TaN (space group P-62m), B trapped at a vacancy of N, B next to 5 Ta by RPBE on rescaled r2SCAN geometries (remark: not checked against measurements) => interstitial B–vacancy binding energy without zero-point correction (positive = attractive) 4.30 eV, trapping energy of interstitial boron at the vacancy (positive if trapping is favourable, including r2SCAN zero-point energy) 4.30 eV
MoN (space group Pnma), B bound to the N vacancy, B next to 6 Mo by DFT-r2SCAN (remark: not checked against measurements) => interstitial B–vacancy binding energy without zero-point correction (positive = attractive) 4.31 eV, ZPE-corrected binding energy of interstitial boron to the vacancy (positive for attraction) 4.32 eV